Crystal  Space group  Functional  Net moment [μB/atom]
YRh2Si2  I4/mmm  r2SCAN  0.0
TaVB  P4₂/mnm, #136  r2SCAN  0.0
SrZnO₂  Pnma, #62  r2SCAN  0.0
CaWN₃  C2/m, #12  r2SCAN  0.0
AlTi₄N₃  P6₃/mmc, #194  r2SCAN  0.0
B1 CaO  -  r2SCAN  0.0
Y₅Zr₃N₈  R3̄m, #166  r2SCAN  0.0
SiSe  Pnma, #62  r2SCAN+rVV10  0.0